Ti substituting for Si at the Σ3 (112)[1-10] symmetric tilt grain boundary in fluorite CoSi2, one solute atom per 1.04 nm² by r2SCAN (remark: not checked against measurements) → solute segregation energy to the energetically preferred site from a substitutional site in bulk CoSi2 (negative if bound) -0.70 eV
zinc substituting for cobalt at the coincidence interface between Si-terminated CoSi2(111) and Ta-terminated WC-type TaN(0001), substituting on the most open Co site, one solute atom per 0.86 nm², matched at 7:12 surface cells, rotated by 10.9°, TaN strained by -2.2% and -2.2% by r2SCAN (remark: not checked against measurements; an idealized interface, with no sites tried inside the TaN) → solute segregation energy, referenced to a substitutional site in bulk CoSi2 (negative values favour segregation) -0.33 eV